Simulation summary

S2Zr (No. 14) | GFN1-xTB (tight binding) | total-energy difference E − E_Fm-3m: -81.25 meV/atom